{"formula": "cubic Ba2TiSnO6", "sg": "Fm-3m", "case": "N_O defect, substituted fraction x = 1/24", "xc": "RS-DDH", "net spin magnetic moment per cell [μB]": 1, "maximum local spin moment [μB]": 0.582}
{"formula": "rhombohedral Pb3SnS3Se", "sg": "R3m", "case": "neutral Pb_Se defect, 32-atom simulation cell", "xc": "mTASK", "net spin magnetic moment per cell [μB]": 2, "maximum local spin moment [μB]": 0.423}
{"formula": "tetragonal strontium titanate", "sg": "I4/mcm", "case": "neutral H_i defect, 40-atom simulation cell", "xc": "WC", "remark": "doubtful", "net spin magnetic moment per cell [μB]": 0.001, "maximum local spin moment [μB]": 0.000}
{"formula": "tetragonal Bi2MoO6", "sg": "P42/mnm", "case": "Sn_Bi defect, 12.5% Sn-doped", "xc": "DFT-r2SCAN", "remark": "doubtful: the moment doesn't fit the electron count, so bands are partly filled on this k-mesh", "net spin magnetic moment per cell [μB]": 0.778, "maximum local spin moment [μB]": 0.277}
{"formula": "GaAl3N4", "sg": "P-1", "case": "neutral Al vacancy (site 2 of 3), 32-atom cell", "xc": "SCAN", "net spin magnetic moment per cell [μB]": 3, "maximum local spin moment [μB]": 0.373}
{"formula": "monoclinic Hf3VO8", "sg": "C2/m", "case": "S_O defect (site 3 of 3), substituted fraction x = 1/32", "xc": "r²SCAN+D3(BJ)", "net spin magnetic moment per cell [μB]": 4, "maximum local spin moment [μB]": 0.878}
{"formula": "monoclinic AgCrTiS4", "sg": "P2/m", "case": "Cd_Cr defect, substituted fraction x = 1/4", "xc": "optPBE-vdW", "remark": "doubtful: the moment doesn't fit the electron count, so bands are partly filled on this k-mesh", "net spin magnetic moment per cell [μB]": 8.38, "maximum local spin moment [μB]": 2.758}
{"formula": "rhombohedral Mn3Sn2S2", "sg": "R-3m", "case": "neutral V_Mn defect, 28-atom simulation cell", "xc": "TM", "net spin magnetic moment per cell [μB]": 21, "maximum local spin moment [μB]": 2.137}
{"formula": "orthorhombic Ca3SiO", "sg": "Imma", "case": "Cr_Ca defect (10-fold site), 4.17% Cr-doped", "xc": "DFT-PBEsol", "remark": "doubtful: the moment doesn't fit the electron count, so bands are partly filled on this k-mesh", "net spin magnetic moment per cell [μB]": 4.104, "maximum local spin moment [μB]": 3.224}
{"formula": "CsNO2", "sg": "P3121", "case": "Ge substituting for N, 5.56% Ge", "xc": "DFT-r2SCAN", "net spin magnetic moment per cell [μB]": 1, "maximum local spin moment [μB]": 0.234}
{"formula": "Cu2ZnSiSe4", "sg": "Pmn21", "case": "Fe substituting for Cu, 1 in 8", "xc": "DFT-r2SCAN", "net spin magnetic moment per cell [μB]": 3, "maximum local spin moment [μB]": 2.773}
{"formula": "AgAlO2", "sg": "P63/mmc", "case": "Pt substituting for Ag, 1 in 8", "xc": "LC-ωPBE", "remark": "doubtful", "net spin magnetic moment per cell [μB]": 0.500, "maximum local spin moment [μB]": 0.267}
{"formula": "rhombohedral NaScIn2Cl6", "sg": "R3", "case": "Hg_In defect (site 2 of 2), substituted fraction x = 1/8", "xc": "DFT-PBEsol", "net spin magnetic moment per cell [μB]": 1, "maximum local spin moment [μB]": 0.404}
{"formula": "monoclinic NaGaAs", "sg": "C2/m", "case": "neutral Ga_As defect, 36-atom simulation cell", "xc": "DFT-r2SCAN", "remark": "doubtful", "net spin magnetic moment per cell [μB]": 0.334, "maximum local spin moment [μB]": 0.044}
{"formula": "tetragonal Fe5Al3B2", "sg": "P4/mbm", "case": "neutral V_Al defect (15-fold site), 40-atom simulation cell", "xc": "DFT-r2SCAN", "remark": "doubtful", "net spin magnetic moment per cell [μB]": 32.95}
{"formula": "monoclinic LuPb2SbO6", "sg": "C2/m", "case": "neutral H_i defect, 30-atom simulation cell", "xc": "r²SCAN+rVV10", "remark": "doubtful: the cell's symmetry or starting geometry may have kept it from a lower structure", "net spin magnetic moment per cell [μB]": 1, "maximum local spin moment [μB]": 0.494}